Computed values

Task: estimate the unimolecular rate theory on CCSD(T)//PBE0-D3(BJ) result for gaseous CH2CCHCHCHCCH (10 Pa in 100 Pa of N2) (remark: the same calculation in ωB97M-V missed its lab check on main-group rates; faster routes may be missing).
Answer: log10(k<sub>max</sub> / s⁻¹) for total one-step unimolecular decomposition at 100 °C, with k<sub>max</sub> an upper bound -31.2, log10(k<sub>max</sub> / s⁻¹) for total one-step unimolecular decomposition at 200 °C, with k<sub>max</sub> an upper bound -21.1, log10(k<sub>max</sub> / s⁻¹) for total one-step unimolecular decomposition at 300 °C, with k<sub>max</sub> an upper bound -14.4, log10(k<sub>max</sub> / s⁻¹) for total one-step unimolecular decomposition at 400 °C, with k<sub>max</sub> an upper bound -9.7 and temperature where the upper bound to the summed rate of one-step unimolecular decomposition pathways equals 0.01 s⁻¹ 670 °C